- HgZn3STe3 (space group R3m), in the HgCd3STe3 lattice: r²SCAN mean distance to the nearest neighbour 2.684 Å, mean distance from the Zn site to its 4 nearest neighbours 2.729 Å
- Zr2TiAu (space group P4/mmm): PET-OMat-S (machine-learned potential) volume 20.1 Å³/atom
- Fe3PbSb2 (space group P-6m2): GGA-PBEsol lowest optical phonon at the zone centre (negative if imaginary) 70.30 cm⁻¹
- ScCuRhSi2 (space group I-4m2): AM05 volume 14.7 Å³/atom
- Cd3HgSb4As4 (space group R3m): AM05 density of states within about 0.4 eV of the Fermi level 0.385 states/eV per atom
- KAlSbH (space group R3m), ε_biax = +1% in the (0001) plane: r²SCAN energy relative to the unstrained cell 1.415 meV/atom, mean in-plane stress, positive in tension 0.851 GPa
- K2NiF4-type Rb2MgF4 (space group I4/mmm), +3% [100] uniaxial strain: MACE-MPA-0 (machine-learned potential) energy relative to the unstrained cell 2.653 meV/atom, uniaxial stress, positive in tension 1.602 GPa
- ZrAgAl (space group P-6m2): PET-OMAD-S (machine-learned potential) volume 18.1 Å³/atom
- FeCoAl2 (space group Fm-3m), pressure: 5 GPa: HSE12 calculated band gap 0.00 eV
- BaSrMg4 (space group Imm2), in the BaSrAl4 lattice: r²SCAN density of states within about 0.2 eV of the Fermi level 0.696 states/eV per atom, Drude plasma energy (mean over directions) 3.269 eV, resistivity times mean free path, ρλ (mean over directions) 21.74 10⁻¹⁶ Ω m²
- Fe3PdO (space group Pm-3m), in the Fe3PdN lattice: optB86b-vdW+SOC density of states within about 0.2 eV of the Fermi level 0.871 states/eV per atom, largest spin moment on one atom 2.517 μB, largest orbital moment on one atom, in size 0.066 μB
- Sr3Ti2ZrO9 (space group P-3m1): r2SCAN+rVV10 energy of formation -3.55 eV/atom
- RbNaMgO2 (space group C2/c), -1.5% biaxial strain in the (001) plane: r2SCAN+D3(BJ) lowest optical phonon at the zone centre (negative if imaginary) 64.27 cm⁻¹, mean electronic relative permittivity 2.846, long-wavelength refractive index (mean over directions) 1.687
- LaRu2SiP (space group I4mm): r²SCAN volume 17.5 Å³/atom
- RbAgH2I4 (space group I222): r2SCAN+D4 lowest optical phonon at the zone centre (negative if imaginary) 19.13 cm⁻¹, mean electronic relative permittivity 3.836, long-wavelength refractive index (mean over directions) 1.958
- KCo2P2 (space group I4/mmm): GGA-PBEsol energy of formation -0.64 eV/atom
- CaSn2Te3 (space group P-3m1): LDA energy of formation -0.72 eV/atom
- Ba2IrCu (space group Amm2): GGA-PBEsol volume 28.2 Å³/atom
- Ag4RhCu (space group I422): r²SCAN lowest optical phonon at the zone centre (negative if imaginary) 41.93 cm⁻¹
- InGa2AlAs4 (space group Amm2), -3% [100] uniaxial strain: GGA-PBEsol energy relative to the unstrained cell 6.968 meV/atom, uniaxial stress, positive in tension -3.156 GPa
- Ba3Mg2Cu2As4 (space group P-3m1): GGA-PBEsol energy of formation -0.84 eV/atom
- TaW2Mo (space group Immm), at 16 GPa: GGA-PBEsol density of states within about 0.2 eV of the Fermi level 0.385 states/eV per atom, mean Fermi velocity 8.221 10⁵ m/s
- BaZn2GeGa (space group I4mm): HSE06 elastic constant C33 93.09 GPa, elastic constant C44 54.59 GPa, Poisson's ratio (Hill average) 0.187, longitudinal speed of sound in a polycrystal 4.220 km/s, transverse speed of sound in a polycrystal 2.620 km/s, elastic Debye temperature 306.7 K
- HfCl3Br (space group Pmn21): optB88-vdW volume 30.5 Å³/atom
- NaK3ZrSe4 (space group P-43m): HSE06 calculated smallest direct gap 2.571 eV
- V2Al3 (space group P-1): HSE06 calculated band gap 0.00 eV
- AuHg2BSe4 (space group I-4): HSE06 calculated band gap 0.16 eV
- LiBSe2 (space group I-42d), pressure: 3 GPa: HSE06 calculated band gap 2.61 eV
- InAl2PAs2 (space group Immm): r²SCAN volume 19.0 Å³/atom
- La2SeSCl2 (space group Pmn21): HSE06 longitudinal speed of sound in a polycrystal 4.495 km/s, transverse speed of sound in a polycrystal 2.422 km/s, elastic Debye temperature 277.2 K
- Ta4Nb2MoW5 (space group I4mm): r2SCAN+SOC calculated band gap 0.00 eV
- TiZn3 (space group P63/mmc): vdW-DF-cx (remark: doubtful: it includes the strain energy of another functional's geometry) energy of formation -0.22 eV/atom